| Compound | Symmetry | Functional | Remark | ρ_calc [g/cm^3] |
|---|---|---|---|---|
| La2PdAu3Sn4 | P-4m2 | r2SCAN | - | 10 |
| Ba2RuRhGa6 | Immm | r2SCAN | - | 6.64 |
| SrYAuTe2Se | Cmcm | r2SCAN+rVV10 | - | 6.96 |
| rubidium zinc chloride | Pnma | r2SCAN+rVV10 | - | 3.07 |
| Fe4Ce2Rb2O9 | Cmmm | r2SCAN+U | - | 5.60 |
| Sn2PO4 | C2 | r2SCAN+rVV10 | elastically unstable | 4.39 |
| Mg2Sr3Ba4 | C2/m | r2SCAN | - | 3.08 |
| NiCo2La4 | I-42d | r2SCAN | - | 7.21 |
| Ba(O2)2 | C2/c | r2SCAN | - | 4.63 |
| Al2MnSc8 | Immm | r2SCAN | - | 3.25 |
| MgTi2In4 | I4/mmm | r2SCAN | elastically unstable | 6.21 |
| FeCo4Pt | P6/mmm | r2SCAN | - | 11.3 |
| InNi2La5 | I4/mcm | r2SCAN | elastically unstable | 6.76 |
| Ba2NiPd3Sb4 | P-4m2 | r2SCAN | - | 7.87 |
| AuAgBaF6 | C2 | r2SCAN | - | 5.94 |
| NaY(BH4)4 | Cmcm | r2SCAN | - | 1.23 |